First-principles data

MgCd2Zn2O5 in R3m by DFT (PBE) => direction-averaged hole mass mh (harmonic mean) 0.320 m₀
tetragonal BaSrRuPbO6 in I-4 by MACE-MPA-0 (machine-learned potential) => atomic volume 15 Å³/atom
orthorhombic SnGe2SiO8 in Immm by rigid-ion Morse (force field) => B0 270 GPa
triclinic MgAg2SiS4 in P1 by r2SCAN+D4 (remark: doubtful: it includes the strain energy of another functional's geometry) => total energy with respect to the I-4-ordered phase 27.39 meV atom⁻¹
trigonal AuCu5Sn6 in P-3m1, ε_[0001] = +0.75%, uniaxial by r2SCAN meta-GGA => ⟨ε⊥⟩ -0.186 %
RuCo2NiSi8 in Cm by r2SCAN meta-GGA => minimum first-shell distance around Ru 2.400 Å, longest Ru–neighbour distance in the first coordination sphere 2.432 Å
trigonal GaAlAsSb in P3m1 by PET-OMAD-S (machine-learned potential) => lowest ω_opt(Γ) (< 0 if imaginary) 48.82 cm-1
orthorhombic Sr2BiNiO5 in Ima2 by PBE+U => magnetic moment per atom 0.0 Bohr magnetons per atom